Computed values

orthorhombic Ga<sub>6</sub>Fe<sub>6</sub>Ce(010) surface (space group Immm)
functional: RPBE
E<sub>ads</sub>(O) from RPBE: -0.85 eV

triclinic Mo<sub>3</sub>Ni<sub>2</sub>Se<sub>4</sub>(100) surface (space group P-1)
functional: RPBE
E<sub>ads</sub>(O) from RPBE: 0.88 eV
*CO adsorption energy ΔE from RPBE: -1.04 eV
RPBE adsorption energy of O relative to that of CO: 1.92 eV

Hf3Ge2 (space group P4/mbm), (211) surface
functional: RPBE
E<sub>ads</sub>(O) from RPBE: -2.876 eV

rhombohedral Bi<sub>2</sub>CaSe<sub>4</sub>(0001) surface (space group R-3m)
functional: RPBE
E<sub>ads</sub>(O) from RPBE: 2.34 eV
E<sub>ads</sub>(S) from RPBE: 1.31 eV
RPBE adsorption energy difference E<sub>ads</sub>(O) − E<sub>ads</sub>(S): 1.028 eV

SmPtP (space group P-6m2), (10-11) surface
functional: RPBE
E<sub>ads</sub>(O) from RPBE: -1.08 eV
E<sub>ads</sub>(C) from RPBE: 2.65 eV
RPBE adsorption energy difference E<sub>ads</sub>(C) − E<sub>ads</sub>(O): 3.723 eV

chalcopyrite GaCuTe<sub>2</sub>(110) surface (space group I-42d)
functional: RPBE
remark: relaxed again to a volume 12% larger than its try's
E<sub>ads</sub>(O) from RPBE: 1.45 eV
*CO adsorption energy ΔE from RPBE: -0.44 eV
RPBE adsorption energy of O relative to that of CO: 1.89 eV

tetragonal Cr<sub>4</sub>Mo(121) surface (space group I4/m)
functional: RPBE
E<sub>ads</sub>(O) from RPBE: -1.63 eV
E<sub>ads</sub>(C) from RPBE: 1.18 eV
RPBE adsorption energy difference E<sub>ads</sub>(C) − E<sub>ads</sub>(O): 2.81 eV

tetragonal Al<sub>2</sub>Au<sub>2</sub>Ce(112) surface (space group P4/nmm)
functional: RPBE
E<sub>ads</sub>(O) from RPBE: -2.122 eV

Ti3B3N (space group Cmcm), (010) surface
functional: RPBE
E<sub>ads</sub>(O) from RPBE: -1.867 eV

monoclinic BiAg<sub>3</sub>Te<sub>4</sub>(110) surface (space group C2/m)
functional: RPBE
remark: relaxed again to a volume 10% larger than its try's
E<sub>ads</sub>(O) from RPBE: 1.46 eV
*OOH adsorption energy ΔE from RPBE: 4.21 eV
RPBE adsorption energy of O relative to that of OOH: -2.75 eV

tetragonal CdAu<sub>5</sub>La(110) surface (space group I-4m2), slab: large
functional: RPBE
E<sub>ads</sub>(O) from RPBE: -0.47 eV
*OOH adsorption energy ΔE from RPBE: 2.45 eV
RPBE adsorption energy of O relative to that of OOH: -2.92 eV

orthorhombic NiMnAs(010) surface (space group Pnma), slab: large
functional: RPBE
E<sub>ads</sub>(O) from RPBE: -0.50 eV

cubic Co<sub>23</sub>Zr<sub>6</sub>(100) surface (space group Fm-3m)
functional: RPBE
E<sub>ads</sub>(O) from RPBE: -2.548 eV

hexagonal AlFe<sub>3</sub>Zr<sub>2</sub>(0001) surface (space group P6<sub>3</sub>/mmc)
functional: RPBE
E<sub>ads</sub>(O) from RPBE: -1.809 eV

cubic Ni<sub>20</sub>Mn<sub>3</sub>P<sub>6</sub>(111) surface (space group Fm-3m), slab: large
functional: RPBE
E<sub>ads</sub>(O) from RPBE: 0.04 eV

Fe5Co6Si (space group Immm), (001) surface
functional: RPBE
E<sub>ads</sub>(O) from RPBE: -0.418 eV